Calculated properties

Mg3SeS2 (space group Immm) by an independent-particle absorption spectrum (r2SCAN+rVV10, shifted to G0W0's gap) (remark: 1.19 eV above the gap) → photon energy at which absorption reaches 1 per μm 5.43 eV
lithium yttrium double molybdate (LiYMo2O8) (space group P-1) by r2SCAN with independent particles and HSE06's gap, where absorption reaches 1 per μm (remark: by direct transitions alone, 0.06 eV above the indirect gap) → photon energy at which absorption reaches 1 per μm 5.00 eV
TiAlFeO5 (space group Cmc2_1), gap: HSE06, wavelength: 589, thickness: 500 by r2SCAN+U with independent particles and HSE06's gap, where absorption reaches 1 per μm (remark: by direct transitions alone, 0.21 eV above the indirect gap) → photon energy at which absorption reaches 1 per μm 3.90 eV
magnesium ditantalate (MgTa2O6) (space group Pbcn), gap: HSE06, wavelength: 800, thickness: 500 by r2SCAN with independent particles and HSE06's gap, where absorption reaches 1 per μm (remark: by direct transitions alone, 0.16 eV above the indirect gap) → photon energy at which absorption reaches 1 per μm 6.00 eV
Cs2LiNbSe4 (space group Fddd) by r2SCAN+rVV10 with independent particles and HSE06's gap, where absorption reaches 1 per μm → photon energy at which absorption reaches 1 per μm 2.94 eV
pyrochlore lanthanum stannate, gap: HSE06, wavelength: 589, thickness: 500 by r2SCAN with independent particles and HSE06's gap, where absorption reaches 1 per μm (remark: 0.49 eV above the gap) → photon energy at which absorption reaches 1 per μm 4.89 eV
columbite titanium(IV) oxide, gap: HSE06, wavelength: 589, thickness: 500 by r2SCAN with independent particles and HSE06's gap, where absorption reaches 1 per μm (remark: by direct transitions alone, 0.07 eV above the indirect gap) → photon energy at which absorption reaches 1 per μm 4.30 eV
Rb2NaNbS4 (space group Fddd) by r2SCAN+rVV10 with independent particles and HSE06's gap, where absorption reaches 1 per μm → photon energy at which absorption reaches 1 per μm 3.60 eV